DFT results

Compound & Space group & System & Method & Remark & Effective formation energy at low temperature (stoichiometric crystal) [eV] \\
\hline
LuAl$_2$ & Fd$\bar{3}$m & added Lu atom, occupying an Al site after displacing its Al atom & RPBE + dilute-defect thermodynamics & not checked against measurements; may not be converged with the cell's size & 4.54 \\